crystal	system	functional	remark	result
ferroelectric orthorhombic zirconia	Pt_i defect	DFT (r2SCAN)	the guest may have taken a host atom's site; this charge state isn't settled	closest platinum–oxygen distance, charge state -2 2.35 Å
clean molybdenum (110) surface	reaction MoO2Cl2 → MoO2Cl* + Cl* at a full inhibitor layer of butanoic acid (bound by nPrCOOH → C4H7O* + O* + ½ H2; 3.9 per nm²), less one molecule per cell,, A = 1.54 nm², P = 10 Pa	transition-state theory on r2SCAN+rVV10	not checked against measurements; the product can fall back, so it assumes a further step that takes 1 s; with estimated vibrations	log10 of the site-normalized net reaction rate in s⁻¹ at 250 °C, with competing channels neglected -3.8; log10 of the site-normalized net reaction rate in s⁻¹ at 400 °C, with competing channels neglected -3.0; log10 of the site-normalized net reaction rate in s⁻¹ at 550 °C, with competing channels neglected -2.4